First-principles data

Compound, Symmetry, System, Theory, Remark, Result
gas-phase reaction Ru(C2H5)Cp(CO)2 + Si(O)(OSiH3)2 → Ru(OSi(OSiH3)2(CH2CH3))Cp(CO)2, -, "second reactant: a molecular model of a silanone, which is an Si=O; surface modeled: silica", PW6B95-D3(BJ)//ωB97X-D3(BJ), not checked against measurements, ΔH_r(T = 298 K) -212.8 kJ/mol
HfF₄ surface with (100) orientation, -, "ligand transfer F* + SiCl4 → Cl* + SiFCl3, which hands Cl to a top Hf atom (originally bonded to 6 F; already with 1 Cl in place of as many F), 1.52 nm² surface cell", RPBE//r2SCAN+rVV10, not checked against measurements, "adsorption energy of the unreacted molecule (negative = exothermic) 0.66 eV; energy of the separated products relative to the separated reactants 0.48 eV; energy of reaction from the isolated reactants to the adsorbed products, without desorption 0.93 eV; desorption energy of the volatile product -0.45 eV"
cubic Y2O3, Ia-3, "Ca on Y's site next to Zr on Y's site, charge +1, spin 1/2, on the Y site with 6 O at a mean 2.28 Å and the Y site with 6 O at a mean 2.28 Å, about C1 symmetry, nucleus: Y with 6 O at 2.17 to 2.54 Å, 2.54 Å from the atom with the most spin", DD-PBE0 on HSE06 geometries, the isotropic part lacks core polarization, ⁸⁹Y isotropic hyperfine coupling constant 8.29 MHz; ⁸⁹Y dipolar hyperfine coupling constant T (A∥ = A_iso + 2T) -2.09 MHz
amorphous gallium-zinc oxide (2:1 Ga:Zn), -, "O atom (bonded to 2 Ga and 2 Zn; to 1 Ga and 2 Zn without the defect; 2.59 Å from the defect) at interstitial H (charge -1; as a hydroxyl; nearest metals Ga at 2.4 Å, Ga at 2.4 Å, Ga at 2.7 Å, Zn at 2.8 Å and Ga at 3.1 Å)", r²SCAN, such values missed their lab check; a learned potential made the glass; metals trap two of the electrons; includes a lasting rearrangement of the glass, oxygen-17 quadrupolar coupling C_Q -2.95 MHz; η_Q 0.64
wurtzite AlN, P63mc, "Si on Al's site next to a vacancy of Al, charge +1, spin 3/2, about C1 symmetry, nucleus: Al with 4 N at 1.87 to 1.89 Å, 4.64 Å from the atom with the most spin", DD-PBE0 on HSE06 geometries, the ground state is unsure; the isotropic part lacks core polarization, ²⁷Al isotropic hyperfine coupling constant -9.39 MHz; ²⁷Al anisotropic hyperfine constant b (A∥ = a + 2b) 0.32 MHz
Ru(0001)-(2×2) with 0.25 ML of O in hcp sites, -, "P atom (bonded to 3 Cl, and to Ru of the surface) of intact adsorbed PCl3, adsorbate coverage of 0.99 per nm²", PBEsol ΔSCF on r2SCAN+rVV10 geometries, "not checked against measurements; at best metastable, as a reacted form is lower", P 2p3/2 BE shift from P with 3 bonded Cl neighbors in PCl₃ vapor (WF of the adsorbate-free surface added) -2.42 eV
amorphous In-Ga-Zn oxide (In:Ga:Zn = 2:1:3), -, "O atom (bonded to 4 Zn; 3.77 Å from the defect) at interstitial H (charge +1; as a hydroxyl; nearest metals Zn at 2.5 Å, Zn at 2.5 Å, Zn at 2.6 Å, In at 2.7 Å and In at 3.2 Å)", r²SCAN, "not checked against measurements; a learned potential made the glass; includes a lasting rearrangement of the glass; without the cell's charged background, about 0.2 eV higher per unit of positive charge; with the core hole its sign may differ", initial-state O 1s core-level shift (CLS) from the mean O binding energy in the defect-free film 0.36 eV; defect-induced initial-state shift in the O 1s binding energy of the same atom 0.06 eV
"Si(100)-2×1 surface saturated with H–Si–Si–OH dimers, all oriented the same way within a row", -, "C atom (in a molecule with no bond to the surface; bonded to O and 2 C) of intact adsorbed acetone, adsorbate coverage of 0.85 per nm²", HSE06 ΔSCF on r2SCAN+rVV10 geometries, "the surface is metastable, as it has a lower form; at best metastable, as a reacted form is lower; less sure, as electrons probably drifted into a level that the hole pulls down; a charge-transfer final state, so the main line may lie higher", "C 1s binding energy (referenced to the vacuum level of the adsorbate-free surface, calibrated to one measured line) 292.29 eV"
subsurface O_i in W(110), -, "weakest-bound O at 5.3 atoms/nm² (3/cell), most stable site at 2.15–4.3 Å depth, others still adsorbed", r2SCAN+rVV10 on rescaled rev-vdW-DF2 geometries, the same calculation in rev-vdW-DF2 missed its lab check on pure metals; not fully relaxed, energy referenced to oxygen adsorbed on the surface 4.97 eV
beta-Si₃N₄, "P6₃/m, No. 176", "B on the Si site neighboring Mg on the Si site, lowest-energy configuration for each charge state", HSE06, the supercell may bias an open shell's anisotropy; its two charges lie on unlike sites or axes; not checked against measurements, "defect level E(0/-2) − E_v, hydrostatic strain with ΔV/V₀ = -1.5% 1.050 eV; defect level E(0/-2) − E_v, hydrostatic strain with ΔV/V₀ = +1.5% 1.088 eV; (0/-2) charge transition level above the VBM at -2% biaxial strain in the (001) plane 0.847 eV; (0/-2) charge transition level above the VBM at +2% biaxial strain in the (001) plane 1.336 eV; defect level E(0/-2) − E_v in the most stable orientation, uniaxially stressed along [100] to -1% strain 1.042 eV; defect level E(0/-2) − E_v in the most stable orientation, uniaxially stressed along [100] to +1% strain 1.102 eV"
amorphous In-Ga-Zn oxide (In:Ga:Zn = 1:2:1), -, "O atom (neighbours In at 2.11 Å (which has 5 O), Zn at 2.13 Å (5 O), In at 2.16 Å (5 O), In at 2.23 Å (6 O); 3.18 Å from the defect) at an O vacancy holding one H (charge 0; as H on metal; the missing O was bonded to 1 In, 2 Ga and 1 Zn; nearest metals Ga at 1.8 Å, In at 1.9 Å, Zn at 2.6 Å, Ga at 2.6 Å and In at 3.6 Å)", LAK on r2SCAN geometries, a learned potential made the glass; this form is never the stable one in HSE06, s contribution to the local spin moment in the PAW sphere 0.003 electrons; p-projected spin density integrated over the atomic PAW sphere 0.053 electrons
tantalum at a Σ7 (321)[1̄11] symmetrical tilt grain boundary in face-centered cubic rhodium, -, "Rh-site substitution, solute areal density 3.7 nm⁻²", r²SCAN, -, "shortest Ta–Rh interatomic distance 2.61 Å; Bader-analysis charge state of the tantalum solute (negative = electrons gained) 1.61 e; Δδ_n (normal expansion, relative to clean GB) 0.08 Å"
amorphous In-Ga-Zn-O (In:Ga:Zn = 2:3:1), -, "O atom (bonded to 2 In and 1 Ga; 2.56 Å from the defect) at interstitial H (charge +1; as a hydroxyl; nearest metals In at 2.5 Å, In at 2.6 Å, In at 2.8 Å, In at 2.9 Å and Ga at 3.1 Å)", LAK on r2SCAN geometries, such values missed their lab check; a learned potential made the glass, oxygen-17 quadrupolar coupling C_Q 5.99 MHz
monoclinic HfO₂, "P2₁/c, No. 14", "Si on the Hf site neighboring a missing O atom, 3-fold Hf-coordinated O site, mean distance 2.08 Å, total magnetic moment 1 μB for q = +1 and 0 μB for q = 0, metastable configuration for q = +1", HSE06, one charge is never the lowest (negative U), (+/0) defect level above the top of the valence band 3.37 eV; (+/0) defect level below the bottom of the conduction band 2.35 eV
atomic Cl adsorbed on Al-terminated Al3Ta(110) precovered with 8.6 Cl per nm², -, 1.4 nm² cell, rev-vdW-DF2, this method missed its lab check on clean surfaces; the surface itself rearranges; an adsorbed state may be short-lived; the layer has a lower arrangement that the search missed; may include a further rebuilding of the surface, E_ad (negative = bound) -3.20 eV
monoclinic Ga₂O₃, -, "Be on the Ga site neighboring Sn on the Ga site, net charge 0, at one Ga lattice position having 4 O atoms 1.84 to 1.87 Å away and another having 6 O atoms 1.94 to 2.08 Å away", r²SCAN, such values missed their lab check, "initial-state O 1s core-level binding energy shift relative to the pristine crystal for an atom 1.0 Å from the defect center -0.30 eV; initial-state O 1s core-level binding energy shift relative to the pristine crystal for an atom 2.2 Å from the defect center -0.68 eV; initial-state contribution to the O 1s XPS binding-energy shift from the pristine crystal, averaged over 2 atoms 2.3 Å from the defect centre 0.43 eV; initial-state contribution to the O 1s XPS binding-energy shift from the pristine crystal, averaged over 2 atoms 2.8 Å from the defect centre -0.67 eV; initial-state contribution to the O 1s XPS binding-energy shift from the pristine crystal, averaged over 2 atoms 3.0 Å from the defect centre 0.35 eV; initial-state O 1s core-level binding energy shift relative to the pristine crystal for an atom 3.7 Å from the defect center 0.39 eV"